| Compound | Case | Method | Remark | Result |
|---|---|---|---|---|
| methylated amorphous SiO<sub>2</sub> as a model for SiOCH, with 2.8 Si–CH<sub>3</sub> nm⁻² and 1.4 OH nm⁻² | reaction O-H* + Al(iBu)3 → O-Al(iBu)2* + isobutane (Al(iBu)3 = triisobutylaluminium) at a full inhibitor layer of (dimethylamino)trimethylsilane (bound by SiMe3(NMe2) + H* → SiC3H9* + C2H7N; 0.7 per nm²), 1.45 nm² cell | HSE06-D3(BJ)//r2SCAN+rVV10 | not checked against measurements; one patch of a glass that a learned potential made; the slab may have a lower form | transition-state energy relative to the separated reactants 0.61 eV; E<sub>TS</sub> − E<sub>IS</sub>, with the adsorbed state as initial state (IS) 1.59 eV; E<sub>TS</sub>(inhibited) − E<sub>TS</sub>(uninhibited), each at its best site 1.73 eV; reaction energy from the separated reactants to the adsorbed products -1.90 eV; ΔE, separated reactants → separated products -1.52 eV |
| clean tungsten (110) surface | reaction C8H18O3P* → C8H18O2P* + O* at a full inhibitor layer of octylphosphonic acid (bound by OctPO3H2 → PC8H18O3* + ½ H2; 5.4 per nm²), 1.48 nm² cell | transition-state theory on rev-vdW-DF2//r2SCAN+rVV10 | r2SCAN+rVV10 missed its lab check on layers' densities and losses; an unconfirmed saddle; the saddle covers only part of the step; with estimated vibrations | Arrhenius activation energy E<sub>a</sub>,f of the forward step, T = 250 °C 0.93 eV; log10 of the forward rate constant in s⁻¹ at 250 °C 4.6; log10 of the one-way (forward) rate per site in s⁻¹ at 250 °C, with no reverse reaction 4.6 |
| clean copper (100) surface | reaction Ru(EtCp)2 → Ru(EtCp)* + EtCp* (Ru(EtCp)2 = bis(ethylcyclopentadienyl)ruthenium), 1.01 nm² cell | r2SCAN+rVV10 | this method missed its lab check on barriers | transition-state energy relative to the separated reactants 0.61 eV |
| bare Ru(0001) | reaction [C7H7N]H* + Hf(NMe2)4 → [C7H7N]Hf(NMe2)3* + HNMe2 (Hf(NMe2)4 = tetrakis(dimethylamido)hafnium) at a full inhibitor layer of p-toluidine (bound by toluidine → C7H8N* + ½ H2; 1.9 per nm²), 1.57 nm² cell, gas at 10 Pa | transition-state theory on r2SCAN+rVV10 | not checked against measurements; with estimated vibrations | k<sub>B</sub> T² d ln k/dT for the reaction from the adsorbed state at 250 °C 0.73 eV; log10 A (s⁻¹), reaction from the adsorbed state, 250 °C 8.6; lg(k/s⁻¹) for the reaction starting from the adsorbed state, 250 °C 1.5; log10(k_−1/s⁻¹) for the reverse step at 250 °C 7.1; log10 of the reactive sticking probability at 250 °C -10.2 |
| a-Al<sub>2</sub>O<sub>3</sub> with a surface OH coverage of 7.2 per nm² | reaction O-H* + MoO2(acac)2 → O-MoO2(acac)* + Hacac (MoO2(acac)2 = bis(acetylacetonato)dioxomolybdenum) at a full inhibitor layer of bis(dimethylamino)dimethylsilane (bound by SiMe2(NMe2)2 + H* → SiC4H12N* + C2H7N; 1.8 per nm²), 1.11 nm² cell | ωB97M-V//r2SCAN+rVV10 | not checked against measurements; a higher saddle may lie on the way; an unconfirmed saddle; one patch of a glass that a learned potential made; the slab has a lower form | transition-state energy relative to the separated reactants -0.07 eV |
| a-InGaZnO<sub>4</sub> with a surface OH coverage of 6.9 per nm² | bis(ethylbenzene)molybdenum adsorbed, 1.16 nm² cell | transition-state theory on rev-vdW-DF2//r2SCAN+rVV10 | not checked against measurements; an electron probably moves on adsorption; one patch of a glass that a learned potential made; the slab has a lower form | Arrhenius E<sub>des</sub> for intact molecular desorption at 250 °C 1.12 eV; log10(k<sub>des</sub>/s⁻¹) for molecular desorption at 150 °C 4.8; log10(k<sub>des</sub>/s⁻¹) for molecular desorption at 250 °C 7.4; log10(k<sub>des</sub>/s⁻¹) for molecular desorption at 350 °C 9.1; log10(k<sub>des</sub>/s⁻¹) for molecular desorption at 450 °C 10.3 |
| H/Si<sub>0.5</sub>Ge<sub>0.5</sub>(100)-(2×1) (two H per dimer, one on each atom) | reaction Ge-H* + RuO4 → Ge-(RuO4·H)*, 1.22 nm² cell, gas at 10 Pa | transition-state theory on r2SCAN+rVV10 | this method missed its lab check on sticking probabilities; a lower, reacted state exists; one random arrangement of the alloy; with estimated vibrations | lg(r<sub>net</sub> / s⁻¹) per site, competing pathways excluded, T = 150 °C 4.1; lg(r<sub>net</sub> / s⁻¹) per site, competing pathways excluded, T = 250 °C 3.7; lg(r<sub>net</sub> / s⁻¹) per site, competing pathways excluded, T = 350 °C 3.4; lg(r<sub>net</sub> / s⁻¹) per site, competing pathways excluded, T = 450 °C 3.1 |
| hydroxylated hexagonal La2O3(0001), with 10.0 OH per nm² | reaction Ru(tmm)(CO)3 → RuC7H6O3* (in which the surface's O-H bond parts; Ru(tmm)(CO)3 = tricarbonyl(trimethylenemethane)ruthenium), 1.20 nm² cell, gas at 10 Pa | transition-state theory on rev-vdW-DF2//r2SCAN+rVV10 | this method missed its lab check on sticking probabilities; includes a rearrangement of the surface; the slab has a lower form; the surface has many forms, and lower ones may exist | k<sub>B</sub> T² d ln k/dT for the reaction from the adsorbed state at 250 °C 0.54 eV; lg(k/s⁻¹) for the reaction starting from the adsorbed state, 250 °C 6.6; log10 of the one-way (forward) rate per site in s⁻¹ at 250 °C, with no reverse reaction -1.7 |
| clean (100)-oriented TiN surface | reaction [C4H9S]* + NiCp2 → C5H5* + [C4H9S]Ni(C5H5) (NiCp2 = bis(cyclopentadienyl)nickel) at a full inhibitor layer of butanethiol (bound by BuSH → C4H9S* + ½ H2; 5.6 per nm²), less one molecule per cell,, 1.78 nm² cell, gas at 10 Pa | transition-state theory on optB88-vdW//r2SCAN+rVV10 | not checked against measurements; from a constrained structure, not a true saddle; the reference layer relaxed to a lower form; with estimated vibrations | k<sub>B</sub> T² d ln k/dT for the reaction from the adsorbed state at 250 °C 4.22 eV; lg(k/s⁻¹) for the reaction starting from the adsorbed state, 250 °C -27.7; log10 of the reactive sticking probability at 250 °C -39.2 |
| Si(100)-(2×1), with one H on each dimer atom, carrying the product of Ru(PhEt)(Et-chd) → Ru(PhEt)* + Et-chd | H2 adsorbed, 1.18 nm² cell | rev-vdW-DF2//r2SCAN+rVV10 | not checked against measurements; the precursor's own reaction is doubtful | molecular E<sub>ads</sub>, negative for exothermic adsorption -0.09 eV |
| OH-covered wurtzite CoO(0001) (5.7 bridging OH/nm²) as a model for the native oxide on Co | reaction O-H* + Hf(NMe2)4 → O-Hf(NMe2)3* + HNMe2 (Hf(NMe2)4 = tetrakis(dimethylamido)hafnium) at a full inhibitor layer of ethanol (bound by EtOH + OH* → C2H5O* + H2O; 5.7 per nm²), less one molecule per cell,, 1.40 nm² cell, gas at 10 Pa | transition-state theory on optB88-vdW//r2SCAN+rVV10 | not checked against measurements; this method nearly closes the oxide's gap; with estimated vibrations | lg(r<sub>net</sub> / s⁻¹) per site, competing pathways excluded, T = 150 °C -16.0; lg(r<sub>net</sub> / s⁻¹) per site, competing pathways excluded, T = 250 °C -13.9; lg(r<sub>net</sub> / s⁻¹) per site, competing pathways excluded, T = 350 °C -12.5 |
| Ge(100)-(2×1):H with one H per dimer atom | reaction PCl3 → PCl2* + Cl*, 1.28 nm² cell, gas at 10 Pa | transition-state theory on r2SCAN+rVV10 | this method missed its lab check on sticking probabilities; a structure isn't fully relaxed; an approximate top, which may be no true saddle; other bonds change too; the saddle may be that of another motion | log10 A (s⁻¹), reaction from the adsorbed state, 250 °C 12.1; lg(k/s⁻¹) for the reaction starting from the adsorbed state, 250 °C -1.0 |
| bare Mo(110) | reaction InCp → C5H4In* + H* (by C-H scission; InCp = (cyclopentadienyl)indium) at a full inhibitor layer of butanethiol (bound by BuSH → C4H9S* + ½ H2; 5.9 per nm²), less one molecule per cell,, 1.54 nm² cell | r2SCAN+rVV10 | not checked against measurements | reaction energy from the separated reactants to the adsorbed products -1.15 eV |
| bare Co(0001) | reaction Mo(NtBu)2(NMe2)2 → Mo(NtBu)(NMe2)2* + NtBu* (Mo(NtBu)2(NMe2)2 = bis(tert-butylimido)bis(dimethylamido)molybdenum), 1.47 nm² cell, gas at 10 Pa | transition-state theory on rev-vdW-DF2//r2SCAN+rVV10 | this method missed its lab check on sticking probabilities; a higher saddle may lie on the way | k<sub>B</sub> T² d ln k/dT for the reaction from the adsorbed state at 250 °C 0.07 eV; lg(k/s⁻¹) for the reaction starting from the adsorbed state, 250 °C 11.4; log10(k_−1/s⁻¹) for the reverse step at 250 °C -0.4; log10 of the reactive sticking probability at 250 °C 0.0 |
| amorphous Ta<sub>2</sub>O<sub>5</sub> with 4.7 OH per nm² after the reaction O-H* + MoCp2H2 → O-MoH(C<sub>5</sub>H<sub>5</sub>)<sub>2</sub>* + H<sub>2</sub> | H2 adsorbed, 1.27 nm² cell, gas at 10 Pa | transition-state theory on ωB97M-V//r2SCAN+rVV10 | not checked against measurements; one patch of a glass that a learned potential made; the precursor's own reaction is doubtful; the slab has a lower form | base-10 logarithm of the equilibrium fractional coverage of the intact adsorbate at 250 °C, without reactions -7.6 |
| a-HfO<sub>2</sub> with a surface OH coverage of 6.7 per nm² | tris(methylcyclopentadienyl)yttrium adsorbed on a full inhibitor layer of (dimethylamino)trimethylsilane (bound by SiMe3(NMe2) + H* → SiC3H9* + C2H7N; 2.5 per nm²), less one molecule per cell,, 1.19 nm² cell | transition-state theory on ωB97M-V//r2SCAN+rVV10 | not checked against measurements; one patch of a glass that a learned potential made; with estimated vibrations | Arrhenius E<sub>des</sub> for intact molecular desorption at 250 °C 1.19 eV; log10(k<sub>des</sub>/s⁻¹) for molecular desorption at 150 °C 4.0; log10(k<sub>des</sub>/s⁻¹) for molecular desorption at 250 °C 6.8; log10(k<sub>des</sub>/s⁻¹) for molecular desorption at 350 °C 8.6 |